Computed values

At the r²SCAN+U+rVV10 level, Rb2VBr4Cl2 (I4/mmm) shows a calculated E<sub>g</sub> (direct) of 0.80 eV.
At the r²SCAN+rVV10 level, Hg<sub>2</sub>TlKCl<sub>6</sub> (C2/c, No. 15) shows a calculated bandgap energy of 2.9 eV.
At the DFT (r2SCAN) level, HfTi2PtN (P4/mmm) shows a N(E<sub>F</sub>) with SOC of 0.54 per eV per atom and an E<sub>coh</sub> with spin-orbit coupling of 6.37 eV atom⁻¹.
According to DFT (r2SCAN), MnGeO (Cm, No. 8) has a maximum ρλ over the transport axes of 245 ×10⁻¹⁶ Ω m².
According to r²SCAN+rVV10, Zr<sub>2</sub>ScTe<sub>4</sub> (C2/m, No. 12) has an interband contribution to ε<sub>2</sub> at 0.5 eV of 24, an interband contribution to ε<sub>2</sub> at 0.75 eV of 12, an interband contribution to ε<sub>2</sub> at 1 eV of 12, an interband contribution to ε<sub>2</sub> at 1.25 eV of 12, an interband contribution to ε<sub>2</sub> at 1.5 eV of 11 and an interband contribution to ε<sub>2</sub> at 2 eV of 7.5.
At the DFT (r2SCAN) level, Li2CuPtO4 (P2/m) shows an average volume per atom of 10 Å³ per atom.
According to DFT (r2SCAN), Al<sub>2</sub>Pt<sub>4</sub>Y<sub>3</sub> (C2/m, No. 12) has a Fermi-level density of states of 0.51 per eV per atom.
At the DFT (r2SCAN) level, Zr2AuAl (I4/mmm) shows an intensity reflection coefficient at 450 nm of 46 %, an intensity reflection coefficient at 550 nm of 43 %, an intensity reflection coefficient at 633 nm of 47 % and an intensity reflection coefficient at 650 nm of 48 %.